First-principles data

Calculations on one impact of a neutral 25 eV Ar atom on bare m-HfO2(-111) surface (θ = 0°, aim point 0.1 Å from the topmost Hf atom, impact parameters 1.69 Å to O at the top and 0.10 Å to Hf at 0.9 Å below the top, T = 0 K, at peak force on the projectile) with r²SCAN molecular dynamics (remark: the total energy wasn't well conserved; one trajectory, not a mean) yield a kinetic energy of the projectile of 0.38 eV. With r²SCAN molecular dynamics, we obtain for one impact of a neutral 25 eV Cl atom on bare TiN(100) (incident along the normal, on a line that passes 1.08 Å from N at the top and 1.12 Å from Ti 0.2 Å below the top, slab at 0 K, at the moment of the greatest force on the projectile) (remark: the total energy wasn't well conserved; one trajectory, not a mean) a kinetic energy of the projectile of 10.60 eV.